Computed values

compound	space group	functional	average volume per atom [Å3/atom]
ZnF2·H2O	Cmcm	r2SCAN	8.8
O3 Pd1 Si1	Pmma	HSE06+D3	11.8
Ba3O2(O2)	I4/mmm	r2SCAN	19.7
Ta2NbTe2	I4/mmm	r2SCAN+rVV10	22.4